First-principles data

HfSiO4 (I41/amd), La on Hf's site next to P on Si's site
functional: r2SCAN meta-GGA
pairing energy (positive = bound) for La_Hf⁰ + P_Si⁺¹ ⇌ (La_Hf-P_Si)⁺¹: 0.26 eV
pairing energy (positive = bound) for La_Hf⁻¹ + P_Si⁺¹ ⇌ (La_Hf-P_Si)⁰: 0.50 eV
pairing energy (positive = bound) for La_Hf⁻¹ + P_Si⁻¹ ⇌ (La_Hf-P_Si)⁻²: 0.12 eV

SnSrS₂(100) slab (P2₁/c), S termination above Sn and S, from the bulk band edges
functional: r2SCAN+rVV10
ionization energy: 5.6 eV

orthorhombic lanthanum lutetium oxide, V_Lu⁰ center, lutetium-rich environment
functional: r2SCAN meta-GGA
energy of formation: 13.6 eV

SnTlPS₄(110) slab (Pna2₁), Tl termination above S
functional: r2SCAN+rVV10
surface energy σ: 0.2 J m⁻²

TiCr2 (Fd-3m), (111) surface, ending in 3 Cr over Ti
functional: r2SCAN meta-GGA
WF: 5.0 eV

YBaKSi₂O₇ (P2₁/c), Al_Si center, 4e site at (0.33, 0.73, 0.38), most favorable growth conditions for the defect
functional: r2SCAN with HSE06 band edges
defect formation energy with E_F halfway between the VBM and CBM: -0.06 eV

ordered Cd₀.₂₅Zn₀.₇₅Te (P-43m), V_Cd⁰ center, cadmium-rich environment
functional: r2SCAN+rVV10
unrelaxed E_form: 3.02 eV
Δμ_tot: 0.0 Bohr magnetons

Hf(Si₀.₇₅Ge₀.₂₅)₂ (Cmcm), random solid solution
functional: r2SCAN meta-GGA
energy of mixing: 9.6 meV/atom
mixing enthalpy interaction parameter: 0.076 eV per shared site
calculated density: 8.57 g/cc
excess volume relative to Vegard's law: 0.1 %

Cu2ZnGe0.375Sn0.625S4 (I-42m), random alloy
functional: HSE06 hybrid DFT
calculated band gap bowing parameter: 0.10 eV

ZnSr₂S₃ (Pnma), Sr_Zn center, in the growth regime where the defect forms most readily
functional: r2SCAN with HSE06 band edges
defect formation energy ΔH_D,q (q = +2, E_F = E_V): 2.51 eV
defect formation energy ΔH_D,q (q = +1, E_F = E_V): 1.83 eV
defect formation energy ΔH_D,q (q = 0, E_F = E_V): 2.16 eV

lanthanum oxytelluride (I4/mmm), Teᵢ center
functional: DD-RSH-CAM
(+2/+1) CTL above the VBM: 0.82 eV
(+2/+1) CTL below the CBM: 2.23 eV
(+1/0) CTL above the VBM: 0.85 eV
(+1/0) CTL below the CBM: 2.20 eV

zinc diarsenide (P2₁/c), V_As center, 4e site at (0.39, 0.58, 0.72), most favorable growth conditions for the defect
functional: r2SCAN with HSE06 band edges
remark: further charges may be stable
defect formation energy ΔH_D,q (q = +1, E_F = E_V): 1.45 eV
defect formation energy ΔH_D,q (q = 0, E_F = E_V): 2.34 eV

ErCuSn (P63/mmc), (21-30) surface, ending in half a plane of Er over CuSn
functional: r2SCAN meta-GGA
WF: 3.6 eV

RhLa₂Si₃(20-21) slab (P6/mmm), RhSi₃ termination above 4 La
functional: r2SCAN meta-GGA
WF: 3.5 eV

RhTe₆Br₃(02-21) slab (R-3c), 2 Te termination above Te, from the bulk band edges
functional: HSE06 hybrid DFT
ionization energy: 6.2 eV

HfCa₂S₄(110) slab (Cmmm), half a layer of Ca termination above S, from the bulk band edges
functional: HSE06 hybrid DFT
E_vac − E_CBM: 1.2 eV

Zn₁₂Sc(100) slab (I4/mmm), half a layer of Zn termination above Zn and 4 Zn and, on the other side, half a layer of Zn termination above ScZn₄
functional: r2SCAN meta-GGA
average surface energy: 1.17 J m⁻²
mean direction-averaged surface stress (tensile positive): 2.3 N/m

Hf₃SiO₈(110) slab (P-43m), 2 O termination above 2 Hf, from the bulk band edges
functional: HSE06 hybrid DFT
E_vac − E_CBM: 1.8 eV

aluminium nitride, B_N center
functional: r2SCAN with HSE06 band edges
N_unpaired (q = -2): 0.00

calcite-type indium(III) borate(01-12) slab, half a layer of BO termination above O, from the bulk band edges
functional: HSE06 hybrid DFT
E_vac − E_CBM: 4.5 eV

Ca₅SrO₆(111) slab (C2/m), Ca₂O₂ termination above SrCaO₂
functional: r2SCAN meta-GGA
position of filled surface states above the valence band edge: 0.15 eV
lowest empty surface level below the bottom of the conduction band: 0.79 eV
isotropic surface stress f (tensile positive): 0.7 N/m

thorium(IV) selenide(001) slab (Pnma), Se termination above Th
functional: r2SCAN+rVV10
isotropic surface stress f (tensile positive): 0.3 N/m

GaBiF₆(11-20) slab (R-3), F termination above 2 F, from the bulk band edges
functional: r2SCAN meta-GGA
ionization energy: 8.8 eV

YbNaP₂S₆(001) slab (P-1), S termination above S and NaYb and, on the other side, PS termination above S
functional: r2SCAN+rVV10
mean direction-averaged surface stress (tensile positive): 0.6 N/m